Simulation summary

According to DFT-r2SCAN, LiNbO3-type zinc metastannate has a coefficient of thermal expansion (CTE) in the a direction at 300 K of 6.6 ×10⁻⁶ K⁻¹, a b-axis CTE at 300 K of 6.6 ×10⁻⁶ K⁻¹ and a lattice thermal expansion coefficient (1/c)(dc/dT) at 300 K of 8.7 ×10⁻⁶ K⁻¹. According to r2SCAN+U and HSE06, Mg3Ni3PdO8 (R-3m, #166) has an optical dielectric constant of 4.18, an ionic contribution to the dielectric constant of 5.23, a refr. index of 2.04, a linear birefringence of 0.129, a normal-incidence reflectivity from ε∞ of 0.118 and an electronic contribution to the polarizability of 18.3 Å³ per formula unit. At the DFT-r2SCAN level, Sm2MgGe2 (P4/mbm, #127) shows an average on-site force constant of Sm of 112 N/m, an average on-site force constant of Mg of 57 N/m and an average on-site force constant of Ge of 108 N/m. At the r2SCAN+rVV10 and r2SCAN level, ordered CdSnSb0.5P1.5 (C2, #5) (remark: signs depend on the cell's orientation) shows a piezoelectric modulus e34 of -0.03 C/m2 and a piezoelectric modulus e36 of -0.05 C/m2. At the DFT-r2SCAN level, BaBe(PO4)F (Cc, #9) (remark: signs depend on the cell's orientation) shows a piezoelectric charge coefficient d11 of 4.0 pC/N, a piezoelectric charge coefficient d12 of 2.1 pC/N, a piezoelectric charge coefficient d13 of -0.4 pC/N, a piezoelectric charge coefficient d15 of -1.0 pC/N, a piezoelectric charge coefficient d24 of 1.2 pC/N and a piezoelectric charge coefficient d26 of 5.4 pC/N. At the DFT-r2SCAN level, CaSnO3 (calcium tin oxide) (Cmcm, #63) shows an implicit (volume expansion) part of the temperature derivative of the energy gap at 300 K of -0.22 meV/K, a lattice expansion contribution to the zero-point renormalization of the band gap of -63 meV and an implicit (lattice dilation) shift of Eg at 300 K from its static-lattice value of -101 meV. According to DFT-HSE06, the Pd 3d5/2 core level of BaPdSn3 (I4mm, #107) has a core-electron binding energy (CEBE) measured from the Fermi level of 334.39 eV. According to r2SCAN+U, sarcopside iron(II) phosphate (P2_1/c, #14) (for T = 300 K) has an ω at 50% κph accumulation of 62 1/cm and an ω at 90% κph accumulation of 160 1/cm.